DFT results

alpha-alumina, phosphorus incorporated on the aluminum sublattice (P_Al), charge -2, atom: Al with 6 O at 1.82 to 2.35 Å, 2.5 Å from the defect | r2SCAN meta-GGA | QTAIM atomic charge of Al in the ground state 2.46 e | shift in the QTAIM atomic charge of Al from its value in the defect-free crystal -0.05 e
CO substituting for N in freestanding monolayer h-BN | r2SCAN+rVV10 (remark: depends on the cell's size; a lower bound, as the guest's own compounds aren't counted; not checked against measurements) | zero-charge formation energy under boron-rich conditions, with carbon from graphite and oxygen from O2 gas 0.45 eV | zero-charge formation energy under nitrogen-rich conditions, with carbon from graphite and oxygen from O2 gas 3.14 eV
H-transfer step from adsorbed AlH3 to the Ru(0001) surface, AlH3* → AlH2* + H* | harmonic transition-state theory on RPBE//rev-vdW-DF2 | log10 of the forward rate coefficient in s⁻¹ at 200 °C 13.0 | log10 of the forward rate coefficient in s⁻¹ at 300 °C 13.1 | log10 of the forward rate coefficient in s⁻¹ at 400 °C 13.1 | 300 °C reverse rate constant per site at unit coverages, log10(k/s⁻¹) 12.8 | log10 of the reactive sticking probability at 300 °C 0.0
free-standing (110) slab of tetragonal (P42/nmc) ZrO2 with 12 cation layers, hkl relative to a 3.6 Å × 3.6 Å × 5.2 Å cell, unpassivated | LDA on r2SCAN+rVV10 geometries (remark: not checked against measurements; it may have no barrier to the lower form; only metastable) | surface energy (mean of both faces) 2.04 J m⁻² | total energy relative to the bulk m-phase (P21/c) 335.0 meV per cation | magnitude of the vacuum-level step across the film 0.01 eV
reaction SiI* → I* + Si* on Si/Ti-terminated C54-TiSi2(131) (axes a < b < c) | harmonic transition-state theory on RPBE//rev-vdW-DF2 (remark: the surface itself rearranges) | log10 of the forward rate coefficient in s⁻¹ at 200 °C 10.6 | log10 of the forward rate coefficient in s⁻¹ at 300 °C 11.1 | log10 of the forward rate coefficient in s⁻¹ at 400 °C 11.3
gas-phase reaction GeMe3(tBu) → GeMe3 + tBu | PBE0-D3(BJ) | Ge-L bond length in the reactant (L = leaving ligand, bound through C) 1.983 Å | total Wiberg-Mayer bond order to the dissociating ligand 0.83 | relaxed force constant of the bond that breaks 231 N/m | q_Bader(leaving ligand) in the reactant -0.37 e | vertical electronic dissociation energy (unrelaxed fragments) 331 kJ/mol
silicon-rich hydrogenated amorphous silicon nitride (SiN:H) with 13% H (modelled as Si52N56H16), reaction Si-Si + H2O → Si-OH + H-Si of one molecule with one Si-Si bond, at one 2.58 Å bond picked as typical, with the attacked Si bonded to 3 N and 1 Si, and the leaving Si to 3 N and 1 Si at angles of 100°, 117° and 123° to the bond | r2SCAN+rVV10 (remark: this method missed its lab check on reaction energies; the glass is a bond-switching model; other bonds change too) | free energy change of the reaction at 25 °C with every gaseous species at 1 bar 0.74 eV | free energy change of the reaction at 400 °C with every gaseous species at 1 bar 1.40 eV | free energy change of the reaction at 900 °C with every gaseous species at 1 bar 2.24 eV
IO⁺ formation from gas-phase IO2 (e⁻ + IO2 → IO⁺ + O + 2e⁻) | B2GP-PLYP-D3(BJ)//ωB97X-D3(BJ) (remark: not checked against measurements) | thermodynamic threshold energy at 0 K 12.09 eV